First-principles data

compound	space group	system	theory	result
Mg2SOCl2	C2	-	HSE12s	calculated smallest direct gap 4.249 eV; hole mass (harmonic mean over directions) 1.275 m_e
ordered Ga0.625Al0.375As	Cm	at 8 gigapascals	DFT-LDA	calculated smallest direct gap 1.140 eV
In3NaAs2Se2	P-4m2	fixed CuIn3As2Se2 cell	PBE0	calculated smallest direct gap 2.191 eV
Sr3SnGe5P6	Cm	-	r2SCAN meta-GGA	calculated smallest direct gap 0.460 eV
Pb2CdSnSe4	R-3m	-	r2SCAN+SOC	calculated smallest direct gap 0.260 eV
Ag2Cs3I	P4/mmm	+3% [100] uniaxial strain	HSE06 hybrid DFT	calculated smallest direct gap 1.288 eV; energy relative to the unstrained cell 1.962 meV/atom; uniaxial stress, positive in tension 0.425 GPa
SnSiN2	Ima2	at 5 GPa	HSE06 hybrid DFT	calculated smallest direct gap 2.053 eV
Ti2LaNaO6	P4/mmm	ε = +1.6% along [110], all other strain components zero	HSEsol	calculated smallest direct gap 3.548 eV
Ag2SiSeTe2	Cmc21	biaxially strained by +0.8% in the (100) plane	PBE0	calculated smallest direct gap 2.039 eV
Hg3Be2Se2Te3	R3m	-	HSEsol	calculated smallest direct gap 0.354 eV
Cd3Zn2Te4Se	Cm	at 1.5 GPa	r2SCAN meta-GGA	calculated smallest direct gap 1.235 eV
MgCN2	R-3m	biaxially strained by -1% in the (11-20) plane	r2SCAN meta-GGA	calculated smallest direct gap 5.155 eV